{"compound": "ordered Ca2Mg0.5Zn0.5", "space_group": "F-43m", "method": "r²SCAN", "elastic constant (C11) [GPa]": 44.4, "elastic constant (C12) [GPa]": 14.7, "elastic constant (C44) [GPa]": 10.9}
{"compound": "F3Sb", "space_group": "P212121", "method": "r²SCAN", "electron effective mass [m_e]": 1.80}
{"compound": "Ba2Pt2Zn", "space_group": "Immm", "method": "r²SCAN", "mean Bader charge (Ba) [e]": 1.18, "mean Bader charge (Pt) [e]": -1.21, "mean Bader charge (Zn) [e]": 0.07}
{"compound": "Sc6Sb5Se", "space_group": "C2/m", "method": "r²SCAN", "mean Bader basin volume (Sc) [Å³]": 12.2, "mean Bader basin volume (Sb) [Å³]": 38.0, "mean Bader basin volume (Se) [Å³]": 32.1}
{"compound": "La2Cu5Ga", "space_group": "Cmcm", "method": "r²SCAN", "colour CIELAB (L*)": 79, "colour CIELAB (a*)": 5, "colour CIELAB (b*)": 2, "colour CIELAB (C*)": 5}
{"compound": "Ge3HfIr4Y2", "space_group": "P-4m2", "method": "r²SCAN", "states at the Fermi level [per eV per atom]": 0.41}
{"compound": "C20H26CuN4O8", "space_group": "P-1", "method": "HSE06", "sizes of the largest moments within atomic spheres (Cu) [μB]": 0.71}
{"compound": "SrCaTe2", "space_group": "P63/mmc", "method": "r²SCAN+rVV10", "energy above hull [meV/atom]": 62, "cohesive energy [eV/atom]": 4.21, "density [g/cm³]": 4.60, "formation energy with spin-orbit coupling [eV/atom]": -1.913}
{"compound": "C10H11N3O3", "space_group": "P-1", "method": "r²SCAN+rVV10", "volume [Å³/atom]": 8.9}
{"compound": "Al5LaRh", "space_group": "P4/mmm", "method": "r²SCAN", "field gradient Vzz (Rh) [×10²¹ V/m²]": -2.20, "field gradient's asymmetry (Rh)": 0.00}
{"compound": "PdSi3Y", "space_group": "I4mm", "method": "r²SCAN", "reflectance (450 nm) [%]": 58, "reflectance (550 nm) [%]": 56, "reflectance (633 nm) [%]": 56, "reflectance (650 nm) [%]": 57}
{"compound": "AuCo2Ti", "space_group": "P4/mmm", "method": "r²SCAN", "quadrupole coupling size (Co) [MHz]": 10.5, "highest NQR line (Co) [MHz]": 2.24}
{"compound": "IrLa2Sn4", "space_group": "Amm2", "method": "r²SCAN", "formation energy [eV/atom]": -0.73}
{"compound": "Zr3Ni", "space_group": "P4/mmm", "method": "r²SCAN", "colour CIELAB (L*)": 83, "colour CIELAB (a*)": 1, "colour CIELAB (b*)": 8, "colour CIELAB (C*)": 8}
{"compound": "Fe2Ir3Rh4", "space_group": "C2/m", "method": "r²SCAN", "sizes of spin moments (with spin-orbit coupling, Fe) [μB]": 3.25}
{"compound": "Na4S8UY3", "space_group": "R-3m", "method": "r²SCAN", "largest spin moment within a sphere [μB]": 2.58}
{"compound": "B4CoFe3", "space_group": "Pm", "method": "r²SCAN", "elastic constant (C44) [GPa]": 192, "elastic constant (C55) [GPa]": 149, "elastic constant (C66) [GPa]": 193, "elastic constant (C15) [GPa]": 11.9, "elastic constant (C25) [GPa]": 4.8, "elastic constant (C35) [GPa]": 4.6}
{"compound": "Cr2O8Ti", "space_group": "C2/c", "method": "r²SCAN+rVV10", "bulk modulus [GPa]": 17}
{"compound": "ZrNi6Ga", "space_group": "P4/mmm", "method": "r²SCAN", "quadrupole coupling size (Ga) [MHz]": 2.08, "highest NQR line (Ga) [MHz]": 1.04}
{"compound": "Cu4GaPd5", "space_group": "P4/mmm", "method": "r²SCAN", "shear modulus [GPa]": 51.0, "Young's modulus [GPa]": 139, "Poisson ratio": 0.37, "density [g/cm³]": 10.6, "hydrostatic bulk modulus [GPa]": 173, "universal anisotropy index": 4.5}
{"compound": "AlLa2Ni3Sn4", "space_group": "P-4m2", "method": "r²SCAN", "states at the Fermi level per eV per atom of its element (La 5d)": 0.56, "states at the Fermi level per eV per atom of its element (La 4f)": 0.088, "states at the Fermi level per eV per atom of its element (Ni 3d)": 0.47, "states at the Fermi level per eV per atom of its element (Al 3p)": 0.13, "states at the Fermi level per eV per atom of its element (Sn 5s)": 0.029, "states at the Fermi level per eV per atom of its element (Sn 5p)": 0.26}
{"compound": "Cl8Li5Ni", "space_group": "Cmmm", "method": "r²SCAN+U", "distance to the next valence band of its spin [eV]": 0.20, "distance to the valence top of the other spin [eV]": 0.20}
{"compound": "AgNa3S2", "space_group": "Ibam", "method": "r²SCAN shifted to the HSE06 gap", "onset of direct absorption at 1 per μm [eV]": 3.76, "calculated onset above band gap [eV]": 0.51, "onset of direct absorption at 10 per μm [eV]": 4.28, "direct absorption at 589 nm [per μm]": 0.00, "efficiency of an ideal solar cell 0.5 μm thick by direct absorption [%]": 0.4}
{"compound": "Ba2Cl6Cu", "space_group": "P21/c", "method": "HSE06", "calculated least direct gap [eV]": 2.98}